DFT results

With LAK on r2SCAN geometries, we obtain for an O vacancy (charge +1; the missing O was bonded to 3 In and 1 Ga; nearest metals In at 1.8 Å, Ga at 2.0 Å, In at 2.5 Å, In at 2.6 Å and Zn at 3.2 Å) in reduced-density amorphous InGaZnO4 (ρ = 5.53 g cm⁻³) (remark: not checked against measurements; a learned potential made the glass; this form is never the stable one in HSE06) a standard deviation of the whole ESR pattern from In, Ga and H hyperfine splittings of 187.0 mT, a standard deviation of the whole ESR pattern from In, Ga and H hyperfine splittings (without the nucleus that adds most) of 29.1 mT and a participation ratio of the spin (as a share of a cell of about 170 atoms) of 0.057.